DFT results

At the DFT (LDA) level, Co₂Ni₃Al₃ (No. 38) (remark: doubtful: it includes the strain energy of another functional's geometry) shows a ΔE_mix vs. Cmmm Co₅Al₃ and Cmmm Ni₅Al₃ of 24.46 meV/atom.